Computed values

## KYIrO4 (I4mm)
DFT (PBE) results
remark: doubtful: it includes the strain energy of another functional's geometry
E_f: -1.74 eV/atom

## MoFeIn (I4mm)
PET-OMat-S (machine-learned potential) results
E_f: 0.20 eV/atom

## Na6TiMn2F18 (P-3m1)
PBE+U results
E_f: -3.02 eV/atom

## Be3CdS3Se (R3m)
DFT (r2SCAN) results
E_f: -0.94 eV/atom

## TiZr2NbSi4 (Pmm2)
PET-OMat-S (machine-learned potential) results
E_f: -0.48 eV/atom

## ordered In0.75Al0.25P (R3m)
DFT (PBE) results
E_f: -0.32 eV/atom

## PbHgTe2 (P3m1)
DFT (r2SCAN) results
E_f: -0.22 eV/atom

## ordered Ba0.5Sr0.5Ga2 (Pmmm)
DFT (PBE) results
E_f: -0.49 eV/atom